InGaZnO<sub>4</sub> in the amorphous state, O atom (bonded to 3 Ga; 3.01 Å from the defect) at interstitial H (charge -1; as H on metal; nearest metals Zn at 1.6 Å, In at 1.9 Å, Zn at 2.6 Å, Ga at 3.0 Å and In at 3.3 Å); HSE06 on r²SCAN geometries (remark: such values missed their lab check; a learned potential made the glass; usually not the lowest form at this charge); quadrupole coupling C_Q of ¹⁷O: 5.34 MHz
amorphous In-Ga-Zn-O (In:Ga:Zn = 2:1:1), O atom (bonded to 2 In and 1 Ga; 3.53 Å from the defect) at an O vacancy holding one H (charge -1; as H on metal; the missing O was bonded to 4 In; nearest metals In at 1.9 Å, In at 2.4 Å, In at 2.7 Å, In at 2.9 Å and In at 3.5 Å); r²SCAN (remark: such values missed their lab check; a learned potential made the glass; it may ionize in a larger cell; metals trap two of the electrons, and in HSE06 such forms are almost never as stable as charge +1); quadrupole coupling C_Q of ¹⁷O: 4.94 MHz; field-gradient asymmetry η: 0.30
amorphous oxide of Ga and Zn in the atomic ratio 1:1, O atom (bonded to 1 Ga and 3 Zn; to 4 Zn without the defect; 3.63 Å from the defect) at an O vacancy holding one H (charge +1; as H on metal; the missing O was bonded to 1 Ga and 3 Zn; nearest metals Zn at 1.7 Å, Zn at 1.8 Å, Zn at 2.6 Å, Ga at 3.2 Å and Ga at 3.2 Å); r²SCAN (remark: such values missed their lab check; a learned potential made the glass; includes a lasting rearrangement of the glass); quadrupole coupling C_Q of ¹⁷O: 1.16 MHz; field-gradient asymmetry η: 0.83
amorphous In-Ga-Zn-O (In:Ga:Zn = 3:1:2), O atom (bonded to 2 In and 2 Zn at 2.04 to 2.15 Å), non-defective cell, melt-quench realization 6; HSE06 on r²SCAN geometries (remark: such values missed their lab check; a learned potential made the glass); quadrupole coupling C_Q of ¹⁷O: 2.85 MHz